{"formula": "the gas-phase protolysis Ti(CH3)Cl3 + (CH3)3CNH2 → Ti((CH3)3CNH)Cl3 + CH4", "xc": "transition-state theory with Eckart tunneling on ωB97M-V//ωB97X-D3(BJ)", "remark": "this method missed its lab check on rates", "log10 of the rate constant in cm³ molecule⁻¹ s⁻¹ (100 °C, high-pressure limit)": -25.2, "log10 of the rate constant in cm³ molecule⁻¹ s⁻¹ (200 °C, high-pressure limit)": -23.4, "log10 of the rate constant in cm³ molecule⁻¹ s⁻¹ (300 °C, high-pressure limit)": -22.1, "log10 of the rate constant in cm³ molecule⁻¹ s⁻¹ (400 °C, high-pressure limit)": -21.2}
{"formula": "a-In–Ga–Zn–O with cation ratio In:Ga:Zn = 2:1:2", "case": "O atom (bonded to 1 In and 2 Ga; to 2 In and 2 Ga without the defect; 3.63 Å from the defect) at interstitial H (charge -1; as a hydroxyl; nearest metals Zn at 2.5 Å, In at 2.7 Å, In at 2.8 Å, In at 3.0 Å and Zn at 3.1 Å)", "xc": "HSE06 on r2SCAN geometries", "remark": "such values missed their lab check; a learned potential made the glass; metals trap two of the electrons, and in HSE06 such forms are almost never as stable as charge +1; includes a lasting rearrangement of the glass", "quadrupole coupling C_Q of ¹⁷O [MHz]": 4.97}
{"formula": "reactant complex of the gas-phase abstraction Al(CH3CH(CH3)O)(CH3)2 + H → Al(CH3CH(CH2)O)(CH3)2 + H2", "case": "calculated as a doublet", "xc": "ωB97M-V//ωB97X-D3(BJ)", "remark": "not checked against measurements", "enthalpy at 298 K relative to the separated reactants [kJ/mol]": -28.6}
{"formula": "amorphous Ga-Zn-O with Ga:Zn = 1:5", "case": "Zn atom (bonded to 4 O at 1.92 to 2.01 Å), quenched sample no. 5, free of defects", "xc": "HSE06 on r2SCAN geometries", "remark": "such values missed their lab check; a learned potential made the glass", "quadrupole coupling C_Q of ⁶⁷Zn [MHz]": 11.6}
{"formula": "RuF₅ + AlH₃ → AlH₃F + RuF₄ reaction with all species adsorbed on Al/Ru-terminated RuAl(110)", "xc": "optB88-vdW//rev-vdW-DF2", "remark": "the same calculation in rev-vdW-DF2 missed its lab check; a lower minimum lies just before the saddle; the top lies below the separated reactants or products", "activation barrier from the separately adsorbed reactants [eV]": -0.17}
{"formula": "a 4-atom Re cluster on Al(111)", "case": "lowest form found, including any reaction with the surface", "xc": "r2SCAN+rVV10", "remark": "this method missed its lab check; includes a reaction with the surface; rests on an intact structure that is metastable against reacting with the surface", "energy to detach one atom as an isolated adatom [eV]": 7.07}
{"formula": "amorphous In-Zn-O with In:Zn = 1:1", "case": "O atom (bonded to 2 In and 2 Zn; 3.07 Å from the defect) at interstitial H (charge -1; as a hydroxyl; nearest metals Zn at 2.5 Å, Zn at 2.7 Å, In at 2.8 Å, In at 2.8 Å and In at 3.0 Å)", "xc": "HSE06 on r2SCAN geometries", "remark": "such values missed their lab check; a learned potential made the glass; it may ionize in a larger cell; metals trap two of the electrons, and in HSE06 such forms are almost never as stable as charge +1", "quadrupole coupling C_Q of ¹⁷O [MHz]": -2.19}
{"formula": "gas-phase formation of IrH(CO)₃ and SiH₃SiH₂Cl from IrCl(CO)₃ and Si₂H₆ via ligand exchange", "xc": "PW6B95-D3(BJ)//ωB97X-D3(BJ)", "remark": "not checked against measurements", "reaction enthalpy at 298 K [kJ/mol]": -15.4}
{"formula": "otherwise clean InAs(110) surface", "case": "reaction In(CH3)2* → InCH3* + CH3* (decomposition of an adsorbed fragment; the group's CH3 moves to a surface In atom that is three or more bonds from its site, and its In atom bonds to a surface In atom that is bonded to its site) at two bonded surface atoms (In-CH3 and As-In(CH3)2), 1.57 nm² surface cell", "xc": "transition-state theory on HSE06-D3(BJ)//r2SCAN+rVV10", "remark": "r2SCAN+rVV10 missed its lab check on barriers", "log10 of the rate constant of crossing the barrier in s⁻¹ (400 °C)": 6.9, "log10 of the rate constant of crossing the barrier in s⁻¹ (550 °C)": 7.9, "log10 of the rate constant of crossing the barrier in s⁻¹ (700 °C)": 8.5}
{"formula": "the aqueous cleavage of the Si-H bond of SiH2(GeH3)-H (a cluster model of SiGe) by OH⁻ with N(CH3)4⁺", "case": "3 further explicit waters, etchant at 1 mol/L, its parts already together, an alternative to the lowest path found, associative path", "xc": "ωB97M-V/C-PCM//B3LYP-D4", "remark": "this method missed its lab check", "Gibbs energy barrier at 25 °C (largest rise from the reactants or any minimum reached first) [kJ/mol]": 67.7}
{"formula": "surface reaction CH₃CH₂I_ads → C₂H₅_ads + I_ads on Ru(0001) with 5.9 × 10¹⁴ cm⁻² of preadsorbed CH₃", "case": "surface cell area 1.02 nm²", "xc": "harmonic transition-state theory on RPBE//rev-vdW-DF2", "log10 of the forward rate constant in s⁻¹ (200 °C)": 12.1, "log10 of the forward rate constant in s⁻¹ (300 °C)": 12.4, "log10 of the forward rate constant in s⁻¹ (400 °C)": 12.6, "log10 of the backward rate constant in s⁻¹ (300 °C, per site at unit coverages)": 3.7}
{"formula": "fluorinated rutile SnO2(110), with 9.3 F per nm²", "case": "reaction Sn* + DME(g) → Sn(DME)* (DME = 1,2-dimethoxyethane) at a top Sn atom (originally bonded to 5 O and 1 F), 1.29 nm² cell", "xc": "r2SCAN+rVV10", "remark": "not checked against measurements; a state may be metastable; sensitive to the slab's thickness", "reaction energy of the ligand's uptake [eV]": 0.73}